Crystal & Symmetry & Method & Result \\
\hline
(1 3 2) Ti$_{3}$BO surface & Cmcm, #63 & PBEsol & workfunction 3.62 eV \\
TaW$_{2}$Ge & P4/mmm, #123 & r2SCAN & volume per atom 16.1 Å³/atom \\
ZnCo$_{3}$Fe$_{7}$GeO$_{16}$ & Cm, #8 & r2SCAN+U & volume per atom 10.6 Å³/atom \\
Cu4SnTe4 & P1 & r2SCAN+rVV10 & ΔH$_{f}$ -0.09 eV/atom \\
Mg$_{2}$HfV$_{2}$O$_{6}$ & Pnma, #62 & r2SCAN+U & shear modulus G 98 GPa; Young modulus 242 GPa \\
Nb$_{2}$V$_{5}$ & P6/mmm, #191 & r2SCAN & maximum local magnetic moment 0.58 μ_B; net magnetization 0.00 T; abs((N_↑ − N_↓)/(N_↑ + N_↓)) at E$_{F}$ 0.00 % \\
Co$_{2}$Fe$_{6}$VO$_{8}$(PO$_{4}$)$_{3}$ & C2, #5 & r2SCAN+U & volume per atom 11.4 Å³/atom \\
Hf$_{6}$Ti$_{20}$FeC$_{27}$ & Fm-3m, #225 & r2SCAN & shear modulus G 191 GPa; Young modulus 459 GPa \\